{"formula": "GaAs (gallium arsenide)", "case": "pair made of a Ga antisite on the As site and an As antisite on the Ga site, charge -1, spin 1/2, about C3v symmetry, nucleus: As with 1 Ga at 2.49 Å and 3 As at 2.52 to 2.53 Å, part of the defect, 2.52 Å from the atom with the most spin", "xc": "DFT-HSE06", "remark": "this charge is never the stable one; the isotropic part lacks core polarization; in a test radical the isotropic part was over 25% off the all-electron value", "principal ⁷⁵As hyperfine value (smallest in size) [MHz]": 2009, "principal ⁷⁵As hyperfine value (middle in size) [MHz]": 2009, "principal ⁷⁵As hyperfine value (largest in size) [MHz]": 2162}